Q: What does vdW-DF-C09 give for Ag₂Cu₄In₂Pd (C2/m, No. 12) (remark: doubtful: it includes the strain energy of another functional's geometry)?
A: The E_f is 0.0 eV per atom.

Task: estimate the MACE-MPA-0 (machine-learned potential) result for LuZnSn (P63/mmc).
Answer: E_f -0.4 eV per atom

Task: estimate the PET-OMat-S (machine-learned potential) result for FeIr2Ge (Fm-3m).
Answer: E_f 0.0 eV per atom

Task: estimate the DFT-LDA result for AsCoZr (P4/nmm, No. 129) (remark: doubtful: it includes the strain energy of another functional's geometry).
Answer: E_f -0.3 eV per atom

Q: What does GGA-PBEsol give for Ca2CrO4 (I4/mmm) (spins ferromagnetic)?
A: The E_f is -2.7 eV per atom.

Q: What does DFT-LDA give for GeMgS₂ (P4/mmm, No. 123)?
A: The E_f is -1.0 eV per atom.

Task: estimate the RPA@r²SCAN result for ordered Sc₀.₂₅Ga₀.₅Al₀.₂₅N (Pmm2, No. 25).
Answer: E_f -1.1 eV per atom

Task: estimate the optB88-vdW result for MgNb₂S₄ (Pnnm, No. 58) (remark: doubtful: it includes the strain energy of another functional's geometry).
Answer: E_f -1.5 eV per atom

Task: estimate the GGA-PBEsol result for Y3C2 (R-3m).
Answer: E_f -0.3 eV per atom

Task: estimate the SevenNet-0 (machine-learned potential) result for AgC₂Rb (P4₂/mmc, No. 131).
Answer: E_f 0.3 eV per atom

Task: estimate the PET-OMat-S (machine-learned potential) result for Mn₈PdRu₃ (P4/mmm, No. 123).
Answer: E_f 0.1 eV per atom

Task: estimate the HSE06 hybrid DFT result for ordered Ca₃Al₀.₅Ga₀.₅O (Fm3̄m, No. 225) (remark: doubtful: it includes the strain energy of another functional's geometry).
Answer: E_f -1.3 eV per atom

Task: estimate the optB86b-vdW result for AuO₂Rb (Cmcm, No. 63) (remark: doubtful: it includes the strain energy of another functional's geometry).
Answer: E_f -0.9 eV per atom

Q: What does PET-OMat-S (machine-learned potential) give for Ag₂CdSiTe₄ (Ama2, No. 40)?
A: The E_f is -0.1 eV per atom.

Task: estimate the TM result for MgCd6Se5Te2 (R3m) (remark: doubtful: it includes the strain energy of another functional's geometry).
Answer: E_f -0.5 eV per atom

Task: estimate the OFR2 result for Pb3Hg2Se2Te3 (Immm) (remark: doubtful: it includes the strain energy of another functional's geometry).
Answer: E_f -0.3 eV per atom

Task: estimate the PET-MAD-S 1.6 (machine-learned potential) result for Ba4AsSe3 (Pm-3m).
Answer: E_f -2.1 eV per atom

Task: estimate the SevenNet-l3i5 (machine-learned potential) result for BaAg2Ga3 (P6/mmm).
Answer: E_f -0.3 eV per atom

Q: What does MACE-MPA-0 (machine-learned potential) give for CSbV₆ (R3̄, No. 148)?
A: The E_f is -0.2 eV per atom.

Q: What does BEEF-vdW give for Ag₃Al₅IrRu (Cm, No. 8) (remark: doubtful: it includes the strain energy of another functional's geometry)?
A: The E_f is -0.2 eV per atom.

Q: What does MACE-MPA-0 (machine-learned potential) give for AlB₂Ru₂ (Cmmm, No. 65) (remark: doubtful: it relaxed to a cell whose proportions differ from the given one's by over 8%)?
A: The E_f is -0.4 eV per atom.

Q: What does GGA-PBEsol give for FeLaSi₂ (Cmcm, No. 63)?
A: The E_f is -0.7 eV per atom.

Q: What does MACE-MPA-0 (machine-learned potential) give for Ag₂Co₄TiW (P4̄m2, No. 115)?
A: The E_f is 0.3 eV per atom.

Q: What does r²SCAN+D3(BJ) give for As₂Br₂SSe (Pm, No. 6)?
A: The E_f is -0.4 eV per atom.

Q: What does SevenNet-0+D3(BJ) (machine-learned potential) give for ordered Ga₀.₈In₀.₂As₀.₄Sb₀.₆ (Imm2, No. 44)?
A: The E_f is -0.1 eV per atom.

Q: What does GGA-PBEsol give for Ge₄Ir₃Zr (Pm, No. 6)?
A: The E_f is -0.4 eV per atom.

Q: What does r²SCAN+D3(BJ) give for C3H3N7S3 (P-1)?
A: The E_f is 0.3 eV per atom.

Task: estimate the r2SCAN meta-GGA result for AuCl₄K₅ (C2/m, No. 12).
Answer: E_f -1.8 eV per atom

Task: estimate the MACE-MPA-0 (machine-learned potential) result for C₄TaTi₅ (P3m1, No. 156).
Answer: E_f -0.7 eV per atom

Task: estimate the r2SCAN meta-GGA result for AsO₆ScTi₂ (R3, No. 146).
Answer: E_f -2.7 eV per atom

Q: What does r²SCAN+D3(BJ) give for Bi2SbGaSe6 (R3m)?
A: The E_f is -0.4 eV per atom.

Q: What does MS0 give for SrPdGa (P-62m)?
A: The E_f is -0.6 eV per atom.